| formula | theory | remark | shortest Cu(adsorbate)–Cu(surface) bond length [Å] | shortest C-Cu distance (adsorbate C, surface Cu) [Å] | Cu–C bond length in the adsorbate [Å] | longest C-C bond length in the adsorbate [Å] |
|---|---|---|---|---|---|---|
| Cu(cyclo[CCHCHCHCH]) adsorbed on Cu(111) | rev-vdW-DF2 | an adsorbate's ring lies on the surface, and has nearly left its metal | 2.40 | 2.13 | 1.91 | 1.45 |